DFT results

compound, space group, system, theory, "closest chromium–phosphorus distance, charge state +1 [Å]", off-center displacement of Cr (charge state +1) [Å], "closest chromium–phosphorus distance, charge state 0 [Å]", off-center displacement of Cr (charge state 0) [Å], "closest chromium–phosphorus distance, charge state -1 [Å]", off-center displacement of Cr (charge state -1) [Å]
InAl3P4, P-43m, "Cr on Al's site, an ordered alloy", HSE06, 2.34, 0.01, 2.39, 0.02, 2.44, 0.00